DFT results

Crystal  Space group  System  Functional  Remark  Result
LaVO3  Pnma  H substituting for O (5-fold site), 1 in 24  r2SCAN meta-GGA  not the ground state  average DOS within approximately ±0.4 eV of the Fermi level 0.289 states/eV per atom; spin polarisation in the vicinity of the Fermi level 99.95 %; total spin moment ms of the cell 17 Bohr magnetons; largest local spin magnetic moment μ_spin 1.681 Bohr magnetons
Cr2Hf4CN5  No. 164  neutral N vacancy (V_N) (next to 6 Cr), 48 atoms per supercell  r2SCAN meta-GGA  -  average DOS within approximately ±0.4 eV of the Fermi level 0.239 states/eV per atom; spin polarisation in the vicinity of the Fermi level -23.50 %; largest local spin magnetic moment μ_spin 2.503 Bohr magnetons
NbSi7C8  No. 115  In atom occupying a Si lattice site (In_Si) (site 3 of 3), substituted fraction x = 1/14  optB88-vdW  -  average DOS within approximately ±0.4 eV of the Fermi level 0.211 states/eV per atom
AuV8Ta3  No. 156  neutral vanadium vacancy (Vac_V) (site 3 of 4), 36 atoms per supercell  GGA-PBEsol  -  average DOS within approximately ±0.4 eV of the Fermi level 1.085 states/eV per atom
GeSi8C3  No. 25  neutral Si vacancy (V_Si) (site 2 of 5), 48 atoms per supercell  GGA-PBEsol  -  average DOS within approximately ±0.4 eV of the Fermi level 0.197 states/eV per atom
PtPdCu6  P4/mmm  -  r2SCAN meta-GGA  -  average DOS within approximately ±0.4 eV of the Fermi level 0.388 states/eV per atom
CuPdLa2Ge2  No. 187  neutral Cu vacancy (V_Cu), 24 atoms per supercell  r2SCAN+SOC  -  average DOS within approximately ±0.4 eV of the Fermi level 0.558 states/eV per atom
Hf2Ge  No. 140  Bi atom occupying a Ge lattice site (Bi_Ge), substituted fraction x = 1/8  DFT-LDA  -  average DOS within approximately ±0.4 eV of the Fermi level 0.440 states/eV per atom
Ni2Fe2Ir3  No. 63  -  r2SCAN meta-GGA  -  average DOS within approximately ±0.4 eV of the Fermi level 0.874 states/eV per atom; spin polarisation in the vicinity of the Fermi level -11.65 %; largest local spin magnetic moment μ_spin 3.113 Bohr magnetons
L12 Cu3Pt  -  Mg atom occupying a Pt lattice site (Mg_Pt), substituted fraction x = 1/8  DFT-LDA  -  average DOS within approximately ±0.4 eV of the Fermi level 0.336 states/eV per atom
AgMg2BaGe  No. 107  -  vdW-DF-cx  -  average DOS within approximately ±0.4 eV of the Fermi level 0.445 states/eV per atom
Ga3AuSc4  No. 25  neutral Sc self-interstitial (Sc_i), 32 atoms per supercell  r2SCAN+SOC  -  average DOS within approximately ±0.4 eV of the Fermi level 0.714 states/eV per atom
Al4La3  No. 71  -  r2SCAN meta-GGA  -  average DOS within approximately ±0.4 eV of the Fermi level 0.859 states/eV per atom; isotropic shear modulus μ (Hill approximation) 27.78 GPa; Hill Young's modulus EH 70.24 GPa; Poisson's ratio (Hill) 0.264; longitudinal wave velocity of the polycrystalline aggregate 4.431 km s⁻¹; polycrystalline shear wave velocity 2.509 km s⁻¹
Ga4ZnPd3Sr2  No. 115  -  BEEF-vdW  -  average DOS within approximately ±0.4 eV of the Fermi level 0.509 states/eV per atom
Pd4Ge  No. 65  neutral interstitial H atom (H_i), 30 atoms per supercell  r2SCAN+SOC  -  average DOS within approximately ±0.4 eV of the Fermi level 0.415 states/eV per atom
alpha′-Ag3In  Pm-3m  Si substituting for In, 1 in 8  GGA-PBEsol  doubtful  average DOS within approximately ±0.4 eV of the Fermi level 0.318 states/eV per atom
WTaS3Se  No. 6  neutral interstitial H atom (H_i), 24 atoms per supercell  optB88-vdW  -  average DOS within approximately ±0.4 eV of the Fermi level 0.373 states/eV per atom
A15 SnNb3  No. 223  -  OFR2  -  average DOS within approximately ±0.4 eV of the Fermi level 1.154 states/eV per atom
YMn2B2  I4/mmm  Al substituting for B, 1 in 10  GGA-PBEsol  -  average DOS within approximately ±0.4 eV of the Fermi level 0.796 states/eV per atom; spin polarisation in the vicinity of the Fermi level 21.63 %; total spin moment ms of the cell 10.81 Bohr magnetons; largest local spin magnetic moment μ_spin 1.181 Bohr magnetons
Ni7Pt4Fe5  No. 47  -  r2SCAN-L  -  average DOS within approximately ±0.4 eV of the Fermi level 0.790 states/eV per atom; spin polarisation in the vicinity of the Fermi level -58.14 %; largest local spin magnetic moment μ_spin 3.080 Bohr magnetons
Zn4Cu5Ag  No. 123  Mg atom occupying an Ag lattice site (Mg_Ag), substituted fraction x = 1/4  r2SCAN+D3(BJ)-ATM  -  average DOS within approximately ±0.4 eV of the Fermi level 0.237 states/eV per atom
Zr4AgAu3Zn8  Imm2  -  SG4  -  average DOS within approximately ±0.4 eV of the Fermi level 0.483 states/eV per atom
SnSi4CGe4  No. 119  -  HSEsol  -  average DOS within approximately ±0.4 eV of the Fermi level 0.088 states/eV per atom
Al2Ga2AsSb3  No. 156  -  optPBE-vdW  -  average DOS within approximately ±0.4 eV of the Fermi level 0.049 states/eV per atom
AlY3Mg2  No. 164  -  TM  -  average DOS within approximately ±0.4 eV of the Fermi level 0.847 states/eV per atom
GaTi4Ge7  No. 5  Si atom occupying a Ge lattice site (Si_Ge) (site 1 of 5), substituted fraction x = 1/28  GGA-PBEsol  -  average DOS within approximately ±0.4 eV of the Fermi level 0.288 states/eV per atom
OsKOCl4  -  atomically thin sheet  r2SCAN meta-GGA  -  average DOS within approximately ±0.4 eV of the Fermi level 0.471 states/eV per atom; spin polarisation in the vicinity of the Fermi level -42.36 %; largest local spin magnetic moment μ_spin 0.302 Bohr magnetons
Ag3RhLa4  No. 25  -  HSE06 hybrid DFT  -  average DOS within approximately ±0.4 eV of the Fermi level 0.697 states/eV per atom
SiC  No. 8  -  r2SCAN+D4  -  average DOS within approximately ±0.4 eV of the Fermi level 0.071 states/eV per atom
L12 Rh3V  -  -  OFR2  -  average DOS within approximately ±0.4 eV of the Fermi level 0.719 states/eV per atom
Pd7Ru  No. 225  -  vdW-DF-C09  -  average DOS within approximately ±0.4 eV of the Fermi level 1.643 states/eV per atom
CuBa2O3  No. 71  -  SCAN  -  average DOS within approximately ±0.4 eV of the Fermi level 0.121 states/eV per atom